{"formula": "ScGe2SbS5", "sg": "P3m1", "xc": "DFT (LDA)", "calculated direct band gap [eV]": 0.726}
{"formula": "HfZrO4", "sg": "Pmmn", "xc": "DFT (LDA)", "calculated direct band gap [eV]": 4.202}
{"formula": "Ga2SeS", "case": "free-standing 2D crystal", "xc": "HSE06@PBE", "calculated direct band gap [eV]": 3.295}
{"formula": "LiLuO2", "sg": "R-3m", "xc": "DFT (LDA)", "calculated direct band gap [eV]": 4.528}
{"formula": "HfZrSi2O8", "sg": "I-4m2", "xc": "DFT-PBE", "calculated direct band gap [eV]": 5.016}
{"formula": "Cs2InYBr6", "sg": "Fm-3m", "case": "on the lattice of Cs2NaYBr6", "xc": "HSE03", "calculated direct band gap [eV]": 2.535}
{"formula": "Sr2ZrSnO6", "sg": "P4/mmm", "xc": "DFT-PBEsol", "calculated direct band gap [eV]": 3.364}
{"formula": "InGa4AlN6", "sg": "P3m1", "case": "-1% uniaxial strain along [0001]", "xc": "DFT-PBEsol", "calculated direct band gap [eV]": 1.102}